Computed values

orthorhombic AgNO₃ (silver nitrate) (P2₁2₁2, #18) by MACE-MPA-0 (machine-learned potential) (remark: doubtful: it relaxed to a cell whose proportions differ from the given one's by over 8%) => energy relative to the R3c structure 15.35 meV/atom